Compound, Theory, Remark, Reaction enthalpy at 298 K [kJ/mol]
gas-phase SiH2Cl2 activation by CoCl2 through oxidative addition to yield CoH(SiHCl2)Cl2, PW6B95-D3(BJ)//ωB97X-D3(BJ), "the same calculation in ωB97M-V missed its lab check on transition metals' reaction enthalpies; a species has a lower, rearranged form", 217.1
reaction of Al(CH3)Cl2 with HCl to form AlCl3 and CH4 in the gas phase, CCSD(T)//ωB97X-D3(BJ), -, -140.7